Calculated properties

orthorhombic MgZn$_{4}$O$_{5}$ (Cmc2$_{1}$) | r2SCAN, without spin-orbit coupling, over all directions | electron band mass: 0.26 m_e